Calculated properties

At the spin-polarised G0W0@HSE06 level, Mn$_3$VO$_4$ [Cmmm, orthorhombic] (start: HSE06) shows a HSE06+G0W0 offset of the lowest empty d level above the conduction band minimum of 1.82 eV.